Simulation summary

The band of the O-H stretch of weakly hydrogen-bonded OH bonded to Mo and Si (one mode per cell) at the reacting site after the step O-MoOCl3* + H → O-MoOCl2* + HCl (earlier: MoOCl4 binds at O-H and loses Cl as HCl) on α-cristobalite SiO2(101) with 4.9 single silanols per nm² (1.6 nm² cell) was studied in r2SCAN+rVV10 (remark: such values missed their lab check in r2SCAN+rVV10; the product may have lower forms), where its harmonic frequency ω equals 3593 cm⁻¹ and its vibrational wavenumber in the harmonic approximation with hydrogen exchanged for deuterium equals 2618 cm⁻¹.